Computed values

formula & symmetry & system & method & remark & result \\
\hline
acid–base equilibrium C4H5O6⁻ ⇌ H⁺ + C4H4O6²⁻ in aqueous medium & - & ligand, in any protonation state: L-tartrate & r2SCAN-D4/SMD//B3LYP-D4 with 12 explicit outer waters & the method's mean absolute error on like measurements is 2.0 log units & acid dissociation constant (pKa) at 25 °C 3.6 \\
4H-SiC & P6_3mc, #186 & cobalt interstitial (Co_i), M_tot = 2 μ_B at q = +1, M_tot = 1 μ_B at q = 0, metastable state at q = +1 & DD-r2SCAN & one charge is never the lowest (negative U); such values missed their lab check & emission bandwidth at 0 K for electron capture by a center of charge +1 0.34 eV; emission FWHM at 0 K for hole capture in charge state 0 0.33 eV \\
single K atom on freestanding GaSe monolayer with one Se vacancy in the top Se layer & - & - & r2SCAN+rVV10 & this method missed its lab check; may not be converged & transition-state energy relative to the isolated atom, for passage through the sheet 1.42 eV; E_f of the penetration transition state (μ_K = bulk K) 2.34 eV; relative energy of the pass-through transition state (zero: adatom on pristine sheet) 2.53 eV \\
zinc-blende GaAs & F-43m, #216 & potassium-on-gallium substitution (K_Ga) & DD-RSH-CAM & a charge may not be stable; unreliable, as a larger cell changes the relaxation energy greatly & average phonon energy ⟨ħω⟩ for hole trapping at a defect of charge -2 15 meV \\
yttrium and cerium co-doped monoclinic Hf0.5Zr0.5O2 (P21/c) on 12.5% and 6.25% of cation sites respectively, with 3.12% of O sites vacant for charge compensation & - & cell and ions relaxed to zero stress, single Hf13Zr13Y4Ce2O62 SQS cell & r²SCAN & the monoclinic phase is strongly distorted & shortest lattice parameter of the pseudocubic cell 5.213 Å; intermediate pseudocubic lattice parameter 5.221 Å; longest pseudocubic lattice constant 5.380 Å \\
isolated neutral Ag–I atom pair & - & spin treatment: unrestricted, state: lowest found & scalar-relativistic ωB97M-V & unlike r2SCAN's & excess of α over β electrons at an interatomic distance of 0.7 Å 2 \\
the reaction PH3* → PH2* + H* on Ni/Si-terminated NiSi(111) & - & - & rev-vdW-DF2 & not checked against measurements & reaction energy for separately adsorbed reactants and products -0.86 eV \\
wz-GaN with a cation-site In concentration of 33.3% & - & (0001) film, 0% biaxial strain, one Ga32In16N48 SQS, single-domain & r2SCAN+rVV10 & not checked against measurements & elastic constant C11 303 GPa; elastic constant C12 128 GPa; elastic constant C13 100 GPa; elastic constant C33 328 GPa; elastic constant C44 76 GPa \\
Ir & Fm-3m, #225 & substitutional Co on the Ir site at the (111) intrinsic stacking fault & r²SCAN & - & m_Co at the fault-plane nearest site 2.08 μ_B; μ(Co) far from the fault 1.98 μ_B \\
ZB InP & - & silicon-on-indium substitution (Si_In), +1 charge state, 1 × 10²⁰ defects per cm³, excluding phonon scattering by free carriers & r2SCAN + T-matrix and Boltzmann transport & this method missed its lab check on dopants that give free carriers; the defect's scattering is probably a little low & mean phonon-defect scattering rate at 0.5 THz (force-constant perturbation only) 0.014 ns⁻¹; mean phonon-defect scattering rate at 1 THz (force-constant perturbation only) 0.36 ns⁻¹; mean phonon-defect scattering rate at 1.5 THz (force-constant perturbation only) 5.3 ns⁻¹; mean phonon-defect scattering rate at 2 THz (force-constant perturbation only) 27 ns⁻¹; mean phonon-defect scattering rate at 3 THz (force-constant perturbation only) 60 ns⁻¹ \\
the reaction cyclo[CCH(O)CHCHCHCH]* + O* → cyclo[CCCH(O)CHCHCH]* + OH* on Ru(10-11) & - & - & RPBE//rev-vdW-DF2 & - & energy barrier measured from the isolated adsorbed reactants 1.58 eV \\
gaseous SiMe2⁻ & - & doublet, anion of: dimethylsilicon & ωB97X-D3(BJ) & - & distance between the central Si atom and a coordinating C atom 1.961 Å; bond angle ∠(C–Si–C) 95 deg \\